Calculated properties

At the DFT (PBEsol) level, the (100) surface of CaRuCoAs2 (I-4m2) (4.0 Å film) shows an E_surf of 1.4 J m-2. According to DFT (r2SCAN), a (100)-oriented tetragonal Sc4FeRh3 surface (I4/mmm) (8.9 Å thick film) (remark: doubtful) has an E_surf of 1.7 J m-2. At the r2SCAN+SOC level, a (110)-oriented L21 TiRu2Ge surface (6.4 Å thick film) shows an E_surf of 2.4 J m-2. According to DFT (r2SCAN), a (11-20)-oriented hexagonal Co4PdNi surface (P-6m2) (3.8 Å thick film) has an E_surf of 2.3 J m-2. At the HSE12s+SOC level, a (110)-oriented tetragonal Ti2RuAu surface (P4/mmm) (4.3 Å thick film) (remark: doubtful: it includes the strain energy of another functional's geometry) shows an E_surf of 1.8 J m-2. At the hybrid DFT (HSE06) level, a (100)-oriented orthorhombic Ni3Sn2Sb surface (Cmcm) (11.8 Å thick film) (remark: doubtful: it includes the strain energy of another functional's geometry) shows an E_surf of 1.4 J m-2. At the DFT (r2SCAN) level, a (100)-oriented tetragonal ordered Hf0.5Ti0.5B2 surface (I-4m2) (4.8 Å thick film) shows an E_surf of 3.9 J m-2. At the MEAM (force field) level, a (0001)-oriented hexagonal Mn3Ni surface (P63/mmc) (7.8 Å thick film) shows an E_surf of 1.4 J m-2. According to hybrid DFT (HSE06), a (001)-oriented monoclinic YCu3P2 surface (C2/m) (12.7 Å thick film) (remark: doubtful: it includes the strain energy of another functional's geometry) has an E_surf of 0.9 J m-2. At the DFT (PBEsol) level, the (010) surface of NiCu4Al2 (Cm) (8.9 Å film) shows an E_surf of 1.9 J m-2. At the DFT (PBEsol) level, a (110)-oriented tetragonal Hf2RhAu3 surface (P4mm) (4.9 Å thick film) shows an E_surf of 1.5 J m-2. According to optB88-vdW, a (11-20)-oriented rhombohedral SrMg2Pt surface (R3m) (11.5 Å thick film) (remark: doubtful: it includes the strain energy of another functional's geometry) has an E_surf of 0.8 J m-2. According to DFT (r2SCAN), a (101)-oriented tetragonal ThFe2Ge2 surface (I4/mmm) (11.3 Å thick film) (remark: doubtful: the reference from which the result counts may be unsound) has an E_surf of 0.9 J m-2. At the PET-MAD-S 1.6 (machine-learned potential) level, a (110)-oriented tetragonal Ag5Cu2 surface (I4/mmm) (10.0 Å thick film) shows an E_surf of 1.1 J m-2. At the PET-MAD-S 1.6 (machine-learned potential) level, the (110) surface of PbS2 (Pa-3) (9.7 Å film) shows an E_surf of 0.3 J m-2. According to HISS, the (110) surface of V2CrMn (Fm-3m) (4.0 Å film) (remark: doubtful: it includes the strain energy of another functional's geometry) has an E_surf of 3.7 J m-2. At the DFT (r2SCAN) level, a (10-10)-oriented hexagonal Hf3Ti3GeSi2 surface (P-62m) (6.0 Å thick film) shows an E_surf of 2.6 J m-2. According to DFT (PBEsol), a (11-20)-oriented trigonal LaTiNi2Ge2 surface (P-3m1) (4.1 Å thick film) has an E_surf of 1.7 J m-2. According to r2SCAN+D3(BJ)-ATM, the (110) surface of Zr3GaN (Cmcm) (6.4 Å film) (remark: doubtful: it includes the strain energy of another functional's geometry) has an E_surf of 2.3 J m-2. According to r2SCAN+rVV10, the (001) surface of Pd2Al (Pnma) (3.9 Å film) has an E_surf of 2.1 J m-2. According to DFT (r2SCAN), the (100) surface of WP2 (Cmc21) (4.7 Å film) has an E_surf of 2.5 J m-2. According to HISS, a (110)-oriented tetragonal Zr2Ni2GeSb surface (I-42d) (4.2 Å thick film) (remark: doubtful: it includes the strain energy of another functional's geometry) has an E_surf of 1.8 J m-2. According to HISS+SOC, a (11-20)-oriented trigonal LaYCu2O4 surface (P-3m1) (7.3 Å thick film) (remark: doubtful: it includes the strain energy of another functional's geometry) has an E_surf of 0.8 J m-2. At the hybrid DFT (HSE06) level, a (001)-oriented orthorhombic Sc3Rh surface (Pnma) (9.0 Å thick film) (remark: doubtful: it includes the strain energy of another functional's geometry) shows an E_surf of 1.5 J m-2.